## Fm-3m Ni(100) on Fm-3m NaF(100)
r²SCAN+rVV10 results
shortest distance across: 2.05 Å
interface dipole: 1.62 eV

## PrNi4Ga (Cmmm), partner: Cu(111)
a learned potential, on a structure that it relaxed and DFT didn't results
work of adhesion to Cu(111) by a learned potential, on a structure that it relaxed and DFT didn't: 3.33 J/m²
wetting ratio with Cu(111) by a learned potential, on a structure that it relaxed and DFT didn't: 0.93

## Hf(10-10) (P6₃/mmc)/NbN(100) (Fm-3m) interface
r²SCAN+rVV10 results
work of separation: 3.84 J/m²
shortest distance across: 2.11 Å
contact potential: 0.759 eV

## LaOBr(001) (P4/nmm)/Ba₂ZnO₃(001) (C2/c) interface
r²SCAN+rVV10 results
work of separation: 0.276 J/m²
shortest distance across: 3.23 Å
interface dipole: 0.171 eV

## In(001) (I4/mmm)/ZnGa₂S₄(100) (I-4) interface
r²SCAN+rVV10 results
remark: this method failed a lab check: work of separation
work of separation: 0.682 J/m²

## Immm V3B4(001) on Pnma BaI2(100)
r²SCAN+rVV10 with HSE06 band edges results
remark: this method failed a lab check: a barrier's change between two metals on one substrate
electron barrier: 0.905 eV
hole barrier: 2.99 eV

## Fm-3m Pt(111) on P63/mmc WS2(0001)
r²SCAN+rVV10 results
shortest distance across: 2.47 Å
interface dipole: 0.988 eV

## P42/nmc ZrO2(001) on F-43m ZnSe(100)
r²SCAN+rVV10 results
work of separation: 0.431 J/m²
shortest distance across: 2.04 Å
interface dipole: -0.787 eV

## RuPtBe₂ (Fm-3m)
r2SCAN meta-GGA results
shear modulus: 115 GPa
Young's modulus: 298 GPa

## Cs₃LiGe₉ (P4)
r2SCAN meta-GGA results
net magnetic moment: 0.0 μB per atom

## lithium niobate-type LiTaO₃(11−20) with a W(110) overlayer
r²SCAN+rVV10 with HSE06 band edges results
electron barrier: 1.27 eV

## LaSBr (Pnma)
r²SCAN+rVV10 results
net magnetic moment: 0.0 μB per atom

## Ru deposited on InAlP₂(001)
r2SCAN meta-GGA results
interface energy: 0.822 J/m²

## SnO2-terminated cubic perovskite-type BaSnO₃(001) with a Ni(001) overlayer
r²SCAN+rVV10 results
remark: this method failed a lab check: a work of adhesion's change between two substrates
work of separation: 2.26 J/m²
work of adhesion (at most twice the metal's surface energy): 2.26 J/m²
contact angle: 103 degrees

## F-43m GaAs(110) on F-43m LiZnP(110)
r²SCAN+rVV10 with HSE06 band edges results
valence offset (film less substrate): 0.128 eV
conduction offset (film less substrate): -0.418 eV

## LiI(100) (Fm-3m)/Cu₂CdSnTe₄(001) (I-42m) interface
r²SCAN+rVV10 results
work of separation: 0.387 J/m²
shortest distance across: 2.82 Å
interface dipole: -0.389 eV

## SnF₄(001) (I4/mmm)/CuAlTe₂(110) (I-42d) interface
r²SCAN+rVV10 results
work of separation: 0.618 J/m²
shortest distance across: 1.67 Å
interface dipole: 2.28 eV

## Li₂ZrF₆(10-10) (P-31m)/P₂O₅(100) (Pnma) interface
r²SCAN+rVV10 results
work of separation: 0.222 J/m²
shortest distance across: 2.00 Å
interface dipole: 0.256 eV

## BaSnF₆(10-10) (R-3)/Si(100) (Fd-3m)
r²SCAN+rVV10 with HSE06 band edges results
valence offset (film less substrate): -6.61 eV
conduction offset (film less substrate): 0.0284 eV

## MoTe2 on WS2
r²SCAN+rVV10 with HSE06 band edges results
remark: this method failed a lab check: barrier for holes
hole barrier from the lower sheet into the upper: -0.747 eV

## SiO₂(01-11) (P3₂21)/C(110) (Fd-3m) interface
r²SCAN+rVV10 results
shortest distance across: 1.41 Å

## junction between CaSnO₃ and PbTiO₃, (001) orientation, at the in-plane lattice constant of BaHf₀.₂₅Ti₀.₇₅O₃
a dielectric-dependent hybrid with spin–orbit coupling results
hole barrier from the first layer into the second: -1.88 eV
calculated first layer's gap: 4.60 eV
calculated second layer's gap: 2.30 eV

## TiO₂(112) (I4₁/amd)/ZnO(11-20) (P6₃mc)
r²SCAN+rVV10 with HSE06 band edges results
valence offset (film less substrate): -0.350 eV
conduction offset (film less substrate): 0.721 eV
experiment: the interface of TiO2 with ZnO: valence band offset = 0.06 eV (ZnO's edge is the higher, nanostructure, ZnO nanosheets on rutile TiO2 nanowires, XPS), conduction band offset = 0.1 eV (ZnO's edge is the higher, nanostructure, ZnO nanosheets on rutile TiO2 nanowires, XPS and optical gaps)

## Y₂B₂O (R-3m)
r2SCAN meta-GGA results
bulk modulus: 161 GPa

## Rb₂S(111) (Fm-3m)/Rb₂Te(111) (Fm-3m)
r²SCAN+rVV10 with HSE06 band edges results
valence offset (film less substrate): -0.0317 eV
conduction offset (film less substrate): 0.408 eV

## P42/mnm RuO2(100) on Fm-3m ThO2(110)
r²SCAN+rVV10 results
remark: this method failed a lab check: work of separation
work of separation: 1.02 J/m²

## P63/mmc InSe(0001) on C2/m BiSe2(10-1)
r²SCAN+rVV10 results
work of separation: 0.200 J/m²
shortest distance across: 3.10 Å
interface dipole: -0.335 eV

## Pt₃Te₄(0001) (R-3m)/C(110) (Fd-3m) interface
r²SCAN+rVV10 results
shortest distance across: 2.32 Å

## Mg₂Zn₂InNS₄ (Pca2₁)
HSE06 hybrid DFT results
calculated least direct gap: 1.63 eV
calculated band gap with spin-orbit coupling: 1.60 eV

## Ta12Ni11B10 (P-6m2)
revTPSS results
formation energy: -0.4 eV per atom

## In0.75Al0.1875Ga0.0625As/In0.1875Al0.8125As0.25Sb0.75 on In0.875Al0.125As(001)
HSE06 with spin–orbit coupling results
electron barrier from the first layer into the second: 1.09 eV
hole barrier from the first layer into the second: -0.308 eV
calculated first layer's gap: 0.651 eV
calculated second layer's gap: 1.44 eV

## Ag₂SiS₃(001) (P2₁/c)/NaF(100) (Fm-3m)
r²SCAN+rVV10 with HSE06 band edges results
valence offset (film less substrate): 2.88 eV
conduction offset (film less substrate): -3.45 eV